DFT-HSE06 run on Sr2Au3Sn4Ge (P-4m2), neutral Sn interstitial, 30-atom cell finished: density of states N(E) averaged over approximately EF ± 0.4 eV = 0.301 states/eV per atom
DFT-PBEsol run on Co4InO8 (F-43m), iridium substitutional on cobalt (IrCo), 1 out of 8 finished: density of states N(E) averaged over approximately EF ± 0.4 eV = 0.837 states/eV per atom, degree of spin polarisation around EF = -25.65 %, total magnetization of the cell = 1.876 μ_B, maximum atom-resolved spin moment = 0.213 μ_B
DFT-r2SCAN run on Ba2Pd4AuGe3 (P-4m2), mercury substitutional on gold (HgAu), 1 out of 4 finished: density of states N(E) averaged over approximately EF ± 0.4 eV = 0.495 states/eV per atom
DFT-PBEsol run on Sc3Pd7 (P-1) finished: density of states N(E) averaged over approximately EF ± 0.4 eV = 0.340 states/eV per atom
DFT-HSE06 run on SnGe3 (I-42d), In substituting for Sn, 1 in 8 finished: density of states N(E) averaged over approximately EF ± 0.4 eV = 0.123 states/eV per atom
DFT-HSE06 run on V8Ga2C3N3 (P-3m1), tantalum substitutional on vanadium (Ta_V) (next to 3 N), Ta doping level: 4.17% (remark: doubtful: the cells may differ in a second way, such as a distortion that only some of them made, so their differences needn't come from the stated change) finished: density of states N(E) averaged over approximately EF ± 0.4 eV = 0.365 states/eV per atom
r2SCAN+SOC run on Ti3HfCN3 (Pm-3m), neutral interstitial nitrogen (N_i), 32 atoms per supercell finished: density of states N(E) averaged over approximately EF ± 0.4 eV = 0.350 states/eV per atom
DFT-r2SCAN run on VPd3 (Pm-3m), Mo substituting for Pd, 1 in 24 (remark: doubtful) finished: density of states N(E) averaged over approximately EF ± 0.4 eV = 0.960 states/eV per atom, degree of spin polarisation around EF = 45.98 %, total magnetization of the cell = 11.67 μ_B, maximum atom-resolved spin moment = 1.849 μ_B